First-principles data

## rhombohedral BaMgPdSr (R3m), (11-20) face, slab thickness = 9.1 Å
r²SCAN+SOC results
work function: 2.73 eV

## cubic AlCuRh2 (Fm-3m), (110) face, slab thickness = 10.4 Å
r²SCAN results
work function: 4.89 eV

## orthorhombic BaGeNi (Pnma), (100) face, slab thickness = 11.7 Å
HSE06 results
work function: 2.62 eV

## monoclinic CoRh4 (C2/m), (001) face, slab thickness = 11.2 Å
EV93 results
remark: doubtful
work function: 4.27 eV

## tetragonal MoPt4W (P4/mmm), (110) face, slab thickness = 5.8 Å
HSE06 results
work function: 5.16 eV

## tetragonal AgAl4Ni3 (P4/mmm), (110) face, slab thickness = 4.1 Å
PBEsol results
work function: 4.73 eV

## orthorhombic Cr5V (Cmmm), (010) face, slab thickness = 12.0 Å
rev-vdW-DF2 results
work function: 5.00 eV

## tetragonal Cu2LaSbSn (P4/nmm), (110) face, slab thickness = 8.8 Å
r²SCAN results
remark: doubtful: the cells may differ in a second way, such as a distortion that only some of them made, so their differences needn't come from the stated change
work function: 3.85 eV

## tetragonal Co3Ga2V (P4/mmm), (110) face, slab thickness = 5.7 Å
PBEsol results
work function: 4.67 eV

## MoPdPt, (110)-oriented film, with a thickness of about 11 Å, orientation given in the ordered crystal's own axes
HSE06 results
work function: 5.17 eV

## trigonal C2F3Sc4 (P-3m1), ultrathin sheet, 2 layers thick
HSE06+D3(BJ) results
work function: 3.46 eV

## trigonal Li2N2U (P-3m1), (11-20) face, slab thickness = 6.9 Å
PBEsol results
work function: 2.46 eV

## La5Ag3 (P4/mmm), (110) surface, 13.3 Å film
vdW-DF2 results
work function: 2.38 eV

## tetragonal PdTaZn2 (P4/mmm), (110) face, slab thickness = 6.1 Å
r²SCAN results
remark: doubtful: the k-mesh, or the interpolation on it, may be too coarse
work function: 4.46 eV

## LaNi3Si2 (P63/mmc), (10-10) surface, 3.4 Å film
r²SCAN results
work function: 4.20 eV

## Ga2AlN3 (C2221), (110) surface, 4.2 Å film
LDA results
remark: doubtful
work function: 5.83 eV